Formula & Space group & System & Functional & Remark & Result \\
\hline
rhombohedral Lu₂SnN & R-3m & - & r²SCAN+D3(BJ) & - & density of states within about 0.2 eV of the Fermi energy 0.232 states/eV per atom; average vF 6.736 10⁵ m/s \\
tetragonal Ag₂Pd₃Zn & P4/mmm & - & HSE12 & doubtful: it relaxed to a cell whose proportions differ from the given one's by over 8% & density of states within about 0.2 eV of the Fermi energy 0.175 states/eV per atom \\
C2GeSi5 & P3m1 & - & DFT-PBEsol & - & density of states within about 0.2 eV of the Fermi energy 0.289 states/eV per atom \\
tetragonal CrRh₄ & I4/m & +0.5% [100] uniaxial strain & DFT-PBEsol & - & density of states within about 0.2 eV of the Fermi energy 1.133 states/eV per atom; electron spin polarization in an energy window around EF 10.06 %; largest atomic spin magnetic moment 1.564 Bohr magnetons; strain energy 0.346 meV per atom; σ_uniaxial (tensile > 0) 1.673 GPa \\
rhombohedral TiW₆ & R-3m & - & vdW-DF2 & - & density of states within about 0.2 eV of the Fermi energy 0.447 states/eV per atom \\
cubic NiAlGe & F-43m & uniaxial [110] strain of +2.4%, laterally clamped & DFT-r2SCAN & - & density of states within about 0.2 eV of the Fermi energy 0.336 states/eV per atom; average vF 8.959 10⁵ m/s; strain energy 5.888 meV per atom; σ_uniaxial (tensile > 0) 5.080 GPa \\
rhombohedral Mg₂BiS & R-3m & - & r²SCAN+rVV10 & - & density of states within about 0.2 eV of the Fermi energy 0.212 states/eV per atom; average vF 9.321 10⁵ m/s \\
rhombohedral In₄S₃SeTe₂ & R3m & - & HSE06+D3(BJ) & - & density of states within about 0.2 eV of the Fermi energy 0.102 states/eV per atom \\
rhombohedral Ti₂GaC & R-3m & - & optB86b-vdW & - & density of states within about 0.2 eV of the Fermi energy 0.357 states/eV per atom; average vF 4.189 10⁵ m/s \\
CoNiCuAl2 & P3m1 & +1.5% shear strain between [0001] and [1-100] & rSCAN & - & density of states within about 0.2 eV of the Fermi energy 0.543 states/eV per atom \\
Mg2BC2 & I4/mmm & - & HSE12 & - & density of states within about 0.2 eV of the Fermi energy 0.153 states/eV per atom \\
In5PAs2Sb2 & R3m & - & rMS-RPBEl & - & density of states within about 0.2 eV of the Fermi energy 0.036 states/eV per atom \\